Simulation summary

Crystal  Space group  Case  Method  Remark  Result
PtPdGeSi  Pmc21, no. 26  -  LDA  doubtful: it includes the strain energy of another functional's geometry  formation enthalpy -0.57 eV atom⁻¹
RbKH2F4  I422, no. 97  under an applied pressure of 4 GPa  PBE0  -  cell volume per atom 13.3 Å³ per atom